DFT results

Ba₃La₄O₉ (R3) was studied in PBEsol+D3, where its volume equals 19.1 Å³ per atom. LaLuO₈V₂ (I4̄m2) was studied in HSE06, where its volume equals 14.0 Å³ per atom. Within r2SCAN, NaP₂RbZn₂ (P4mm) is found to have a volume of 22.8 Å³ per atom. Within PBEsol, As₄BGa₂In (R3m) is found to have a volume of 21.7 Å³ per atom. Au₂ScZn (P4/mmm) was studied in r2SCAN, where its volume equals 17.5 Å³ per atom. Within PET-MAD-S 1.6 (machine-learned potential), CuTaTiW (F4̄3m) is found to have a volume of 15.4 Å³ per atom. InGaSeTe (P3m1) (-1% biaxial strain in the (0001) plane) was studied in r2SCAN+D3(BJ), where its volume equals 29.6 Å³ per atom. 1T-ZrTe2 (P-3m1) (+4.5% uniaxial strain along [1-100]) was studied in rVV10, where its volume equals 32.1 Å³ per atom. CaCdCu4O6 (Pmm2) was studied in PBEsol, where its volume equals 11.9 Å³ per atom. Within PBEsol, GaGeV₄ (P4/mmm) (-2% biaxial strain parallel to (001)) is found to have a volume of 13.0 Å³ per atom. Within PBEsol, Mg3Zn2O5 (R-3m) is found to have a volume of 9.5 Å³ per atom. TiNb5 (Cmmm) (at 7.5 GPa) was studied in BEEF-vdW, where its volume equals 17.2 Å³ per atom.